First-principles data

compound; case; theory; remark; initial-state part of the Hf 4f7/2 shift (relative to Hf bonded to 4 Cl in gaseous HfCl4) [eV]
β-Si3N4(0001) surface with 6.0 NH2 and 6.0 NH groups per nm²; Hf atom (bonded to 4 Cl, and to N of the surface) of intact adsorbed HfCl4, θ = 0.67 nm⁻²; r2SCAN ΔSCF on r2SCAN+rVV10 geometries; "not checked against measurements; less sure for a transition metal in a compound"; -1.47